We ran LDA on ordered ZnTe₀.₂Se₀.₈ (I4̄) and found that its shear modulus is 30 GPa and its Young's modulus is 78 GPa.

We ran r²SCAN on the (011) surface of Sr2CaAlO4F (Fmmm) and found that its surface energy is 1.10 J/m2.

We ran r²SCAN on an interstitial oxygen atom in Zr₆CoBi₂ (P6̄2m) and found that its binding energy of one added O atom is 4.61 eV, its volume that one added O atom takes up is 11.0 Å³ and its change of the cell's net moment with one O atom added is 0.53 μB.

We ran r2SCAN+rVV10 on defect chalcopyrite ZnAl₂Te₄(100) and found that its surface energy is 0.56 J/m2.

We ran the study of doping limits (r2SCAN, against HSE06's band edges) on ordered CuGa₀.₅Al₀.₅SeS (C2) and found that its n-type doping limit below the conduction-band bottom is 0.865 eV and its p-type doping limit above the valence-band top is -0.19 eV.

When an interstitial fluorine atom in akimotoite (MgSiO₃) (R3̄) is calculated with r²SCAN, the binding energy of one added F atom is -2.29 eV, the volume that one added F atom takes up is 11.5 Å³ and the change of the cell's net moment with one F atom added is 1 μB.

When Ag₂OsBr₆ (R3̄) is calculated with r2SCAN+rVV10, the net magnetic moment is 0.00 μB/atom.

When M-type LuTaO₄ (C2/c) is calculated with r²SCAN, the depth of the self-trapped hole's level is 1.35 eV and the hole self-trapping energy is 0.375 eV.

We ran HSE06 on BiSc7In24S48 (R3) and found that its calculated band gap with spin-orbit coupling is 1.86 eV, its density is 4.53 g/cm³ and its energy above competing phases is 51 meV/atom.

We ran r²SCAN on TbNi₂B₂C (I4/mmm) (remark: 4f moments left out) and found that its net magnetic moment is 0.00 μB/atom.

When Zn₂FeV₃O₁₁(011) (P1̄) is calculated with r²SCAN, the ionization energy is 7.51 eV.

We ran r²SCAN on Ta₄NiAl (P4/mcc) and found that its shear modulus is 117 GPa and its Young's modulus is 295 GPa.

We ran r²SCAN on HfTeO5 (P21/c) and found that its density is 7.60 g/cm³, its energy above competing phases is 36 meV/atom and its cohesive energy is 5.41 eV/atom.

We ran r2SCAN+rVV10 on GaSiO₃ (P1) and found that its density is 3.35 g/cm³, its energy above competing phases is 121 meV/atom and its cohesive energy is 5.71 eV/atom.

When O vacancy in Dy2O3 (P-3m1) is calculated with the study of a defect in DD-RSH-CAM (with r2SCAN's lattice and size correction) (remark: 4f levels left out), the anion vacancy's donor level below the conduction-band bottom, by DD-RSH-CAM is 1.87 eV.

We ran r²SCAN on Nb4GaC3 (P63/mmc) and found that its net magnetic moment is 0.00 μB/atom.

When Rb₂MnO₄ (Pnma) is calculated with HSE06, the calculated band gap is 1.90 eV.

When wurtzite-stannite Cu₂CdGeS₄ is calculated with HSE06, the calculated least direct gap is 1.72 eV, the density is 4.54 g/cm³ and the energy above competing phases is -19 meV/atom. In experiments on it, the band gap is 2.0 eV (wurtz-stannite, 300 K, average or recommended value) and the density is 4.6067 g/cm³ (orthorhombic, X-ray density).

We ran HSE06 on zircon-type NdVO₄ and found that its formation energy is -3.12 eV/atom.

When Sc₆Ru₅ (Immm) is calculated with r²SCAN, the net magnetic moment is 0.00 μB/atom.

When Gd₂MgIr₂ (Immm) is calculated with r²SCAN, the calculated band gap is 0.00 eV.

When Si(CN2)2 (Pn-3m) is calculated with r2SCAN+rVV10, the formation energy is -0.21 eV/atom.

When a dilute Cu impurity in HfTi₅N₅ (C2/m) is calculated with r²SCAN, the heat of solution of Cu is 2.50 eV, the heat of solution of Cu at saturation is 2.59 eV, the change of volume by one atom of Cu is 0.0 Å³ and the excess of the heat at saturation over that from the element is 0.09 eV.

When ordered RbK₀.₁₂₅Na₁.₈₇₅SbSe₄ (I4̄) is calculated with HSEsol, the volume is 31.7 Å³/atom.